BiTaK2O6 (space group #225) was studied in SevenNet-l3i5+D3(BJ) (machine-learned potential), where its bulk elastic modulus equals 143 GPa.